Compound, Case, Theory, Remark, Result
fluorinated α-phase Al2O3(0001) with 15.3 F per square nanometre, "ligand transfer F* + AlCl(CH3)2 → CH3* + AlFCl(CH3), which hands CH3 to a top Al atom (originally bonded to 3 O and 3 F; already with 2 CH3 in place of as many F), 1.37 nm² surface cell", ωB97M-V//r2SCAN+rVV10, r2SCAN+rVV10 missed its lab check on barriers; a higher saddle may lie on the way; a lower path may exist; a surface atom is also pulled from its site; other bonds change too, "activation barrier (from the adsorbed state) 1.10 eV; transition-state energy (relative to the separated reactants) 0.60 eV; reverse barrier (from an intermediate) 0.19 eV; overall barrier (largest rise from any state to a later one, desorption included) 2.16 eV"
In2O3 glass, "reaction In-O + H2 → In-H + H-O of one molecule with one In-O bond, one typical site: 2.24 Å bond, attacked In with 6 O neighbors, leaving O with 4 In neighbors, angles to the bond 97°, 99° and 111°", r2SCAN+rVV10, a learned potential made the glass, zero-point correction to the energy of the molecule beside the bond before it reacts (relative to the free gas and the empty glass) 0.21 eV